## C22H17As [P21]
r2SCAN+rVV10 shifted to the HSE06 gap results
principal refractive index at 589 nm (11° from a): 1.84
refractive index n_b at 589 nm: 2.04
refractive index n for 589 nm light polarised at 36° to the c axis: 2.71

## RaAtF [P4/nmm]
r2SCAN+rVV10 results
average Bader charge of Ra: 1.62 e
average Bader charge of At: -0.73 e
average Bader charge of F: -0.89 e

## V3Mn [R-3m]
DFT (r2SCAN) results
DOS at the Fermi level: 0.77 per eV per atom

## Zr2Fe3Cu [P63/mmc]
DFT (r2SCAN) results
hyperbolic bandwidth: 0.00 eV
average interband dielectric loss factor ε″ over the 800–2500 nm band: 57

## C22H30MgO10 [P-1]
r2SCAN+rVV10 results
hole effective mass at 12° from the b axis: 6.7 mₑ
hole effective mass m_h* at 17° from the (100) normal: 30 mₑ
m_h* (15° from c*): 46 mₑ

## La3Te2S [C2/m]
r2SCAN+rVV10 results
Drude plasma energy ħΩ_p: 2.69 eV
Fermi-surface rms average of v_F: 4.45 ×10⁵ m/s
ρ·λ: 32.0 ×10⁻¹⁶ Ω m²
lowest plasma frequency ω_p: 1.56 eV
ħω_p (max): 3.14 eV
resistivity × MFP along the best axis: 24.3 ×10⁻¹⁶ Ω m²

## RbZnMoF6 [Imma]
hybrid DFT (HSE06) results
theoretical energy band gap: 3.75 eV

## YPdSn2 [P4/nmm]
DFT (r2SCAN) results
modulus of elasticity in shear: 28.6 GPa
E: 77.4 GPa
transverse contraction ratio: 0.35
density ρ: 7.67 g/cm³
bulk modulus −V(∂P/∂V): 84.9 GPa
universal elastic anisotropy index: 1.5

## Hf10VSb5 [I422]
DFT (r2SCAN) results
Sb 5p electron count per atom (filled states): 3.6
mean energy of the filled antimony 5p states measured from the Fermi level: -4.09 eV

## Al2O3 [Cmc21]
DFT (r2SCAN) results
hole effective mass along a: 3.4 mₑ
hole effective mass along [010]: 5.8 mₑ
hole effective mass along the c axis: 8.5 mₑ

## LiPuI3 [P21/m]
r2SCAN+rVV10 results
formation enthalpy: -1.34 eV atom⁻¹

## NiCo2MnTe6 [R3]
DFT (r2SCAN) results
Te 5s electron count per atom (filled states): 1.9
mean energy of the filled tellurium 5s states measured from the Fermi level: -11.77 eV
Te 5p electron count per atom (filled states): 4.3
mean energy of the filled tellurium 5p states measured from the Fermi level: -3.52 eV

## (HCl)2(SeCl4) [C2/c]
r2SCAN+rVV10 shifted to the HSE06 gap results
photon energy at which the direct absorption coefficient reaches 1 μm⁻¹: 3.85 eV
theoretical energy difference ΔE (absorption onset minus band gap): 0.06 eV
photon energy at which the direct absorption coefficient reaches 10 μm⁻¹: 3.85 eV
α at 589 nm (direct transitions only): 0.00 per μm
photovoltaic efficiency limit of a 0.5 μm film from direct optical transitions: 0.2 %

## Ca3Pd4In4 [Immm]
DFT (r2SCAN) results
elastic stiffness constant C11: 86.7 GPa
elastic stiffness constant C12: 71.0 GPa
elastic stiffness constant C13: 62.0 GPa
elastic stiffness constant C22: 98.2 GPa
elastic stiffness constant C23: 54.9 GPa
elastic stiffness constant C33: 117 GPa

## Y3Cu3Al8 [Immm]
DFT (r2SCAN) results
ratio of absorption cross-section to particle volume for a small sphere suspended in water at wavelengths of 400 to 700 nm: 11 μm²/μm³
ratio of absorption cross-section to particle volume for a small sphere suspended in water at wavelengths of 700 to 1350 nm: 4.6 μm²/μm³

## C16H17AlBrNS [P-1]
r2SCAN+rVV10 results
H–C nearest-neighbor distance: 1.08 Å
N–C nearest-neighbor distance: 1.32 Å
d_NN(C–C): 1.38 Å
C–S nearest-neighbor distance: 1.73 Å
C–Br nearest-neighbor distance: 1.89 Å
Al–C nearest-neighbor distance: 1.99 Å